Computed values

CuW4 in #87 was studied in PET-OMAD-S (machine-learned potential), where its stiffness matrix element C44 equals 120.8 GPa, its ν_VRH equals 0.367, its isotropic aggregate V_P equals 4.529 km/s, its S-wave velocity of the polycrystalline material equals 2.073 km/s and its θ_D^el equals 281.7 K.
Within SevenNet-0 (machine-learned potential), AlFeVMo in #99 is found to have a stiffness matrix element C44 of 11.72 GPa, a ν_VRH of 0.423, an isotropic aggregate V_P of 5.135 km/s, a S-wave velocity of the polycrystalline material of 1.873 km/s and a θ_D^el of 264.1 K.
B2NP in P-4m2 was studied in PET-OMat-S (machine-learned potential), where its stiffness matrix element C44 equals 226.6 GPa, its ν_VRH equals 0.164, its empirical-model Hv equals 29.50 GPa, its isotropic aggregate V_P equals 12.41 km/s, its S-wave velocity of the polycrystalline material equals 7.874 km/s and its θ_D^el equals 1250 K.
Within PET-MAD-S 1.6+D3(BJ) (machine-learned potential), CsCaH2F in P4/mmm is found to have a stiffness matrix element C44 of 24.36 GPa, a ν_VRH of 0.176, an isotropic aggregate V_P of 4.409 km/s, a S-wave velocity of the polycrystalline material of 2.764 km/s and a θ_D^el of 341.5 K.